Calculated properties

## amorphous Al2O3 with 7.2 OH/nm², tris(dimethylamino)(methyl)silane adsorbed, 1.11 nm² cell
r2SCAN+rVV10 results
remark: one patch of a glass that a learned potential made; the slab has a lower form
change in the cell's dipole moment on adsorption (positive if its positive end points outward): 0.65 e Å
zero-point energy (ZPE) contribution to the adsorption energy: 0.17 eV
entropy change on adsorption (harmonic approximation, 250 °C, 1 bar): -258 J/(mol K)

## the gas-phase dissociative ionization e⁻ + AsH2(NHMe) → AsH(NHMe)⁺ + H + 2 e⁻
CCSD(T)//ωB97X-D3(BJ) results
remark: not checked against measurements
0 K thermochemical threshold energy: 9.86 eV

## β-silicon nitride, B–H defect pair (B_{Si}–H_{i}), charge -1, spin 1/2, about C1 symmetry, nucleus: N with 3 Si at 1.73 to 1.74 Å, 2.5 Å from the atom with the most spin
HSE06 results
remark: this charge is never the stable one
l = 1 component of the spin population in the atom's PAW sphere: 0.025 electrons

## 4H-silicon carbide, Au on the Si site, on the hexagonal site of Si, net spin 1 μB at charge -2 and 0 μB at charge -3
r2SCAN results
remark: such values missed their lab check
relaxation energy in charge state -2, from the equilibrium geometry of charge state -3: 0.23 eV
Huang–Rhys S of the final charge state -2 after a vertical transition at the geometry of charge state -3: 3.4
effective phonon frequency ħΩ for charge state -2 in the -2/-3 configuration coordinate diagram: 54 meV
relaxation energy in charge state -3, from the equilibrium geometry of charge state -2: 0.24 eV
Huang–Rhys S of the final charge state -3 after a vertical transition at the geometry of charge state -2: 3.4
effective phonon frequency ħΩ for charge state -3 in the -2/-3 configuration coordinate diagram: 56 meV

## AlMe3 adsorbed on Ru(0001), with a full layer of H in fcc hollows, coverage 0.99 per nm², intact
r2SCAN+rVV10 results
remark: not checked against measurements
adsorption energy relative to half a TMA dimer in the gas phase: -0.05 eV

## beta-gallia, N at an interstitial site, charge 0, spin 1/2, about C1 symmetry, nucleus: N with 1 O at 1.32 Å and 2 Ga at 1.89 to 1.94 Å, part of the defect and with the most spin
DD-PBE0 on HSE06 geometries results
¹⁴N Fermi contact hyperfine constant: 30.9 MHz
dipolar hyperfine coupling T of ¹⁴N (A∥ = A_iso + 2T): 35.8 MHz
¹⁴N quadrupole coupling constant e²qQ/h: -4.24 MHz
Voronoi spin population of the atom: 0.673 electrons

## amorphous WO3 with 4.1 OH/nm² (model of the native oxide on W), reaction Ru(acac)2(CO)2 → Ru(acac)(CO)2* + acac* (Ru(acac)2(CO)2 = bis(acetylacetonato)dicarbonylruthenium), 1.46 nm² cell, gas at 10 Pa
transition-state theory on r2SCAN+rVV10 results
remark: this method missed its lab check on sticking probabilities; one patch of a glass that a learned potential made; with estimated vibrations
log10(A / s⁻¹) for the reaction from the adsorbed state at 250 °C: 13.4
log10 of the surface reaction rate constant relative to the adsorbed state, k in s⁻¹, T = 250 °C: -9.2

## amorphous In-Ga-Zn oxide (In:Ga:Zn = 3:1:2), O atom (bonded to 3 In and 1 Zn; 3.76 Å from the defect) at interstitial H (charge -1; as H on metal; nearest metals Zn at 1.6 Å, Zn at 1.7 Å, Ga at 3.1 Å, In at 3.3 Å and In at 3.3 Å)
r2SCAN results
remark: such values missed their lab check; a learned potential made the glass; usually not the lowest form at this charge
¹⁷O C_Q: 1.41 MHz
η (EFG): 0.74